Simulation summary

BiYLa in I4/mmm by r2SCAN+rVV10 => average partial charge on lanthanum by Bader partitioning 0.43 e, average partial charge on yttrium by Bader partitioning 1.48 e, average partial charge on bismuth by Bader partitioning -1.91 e
Sn4Ir6La in P-6m2 by r²SCAN => average partial charge on lanthanum by Bader partitioning 1.64 e, average partial charge on iridium by Bader partitioning -0.78 e, average partial charge on tin by Bader partitioning 0.76 e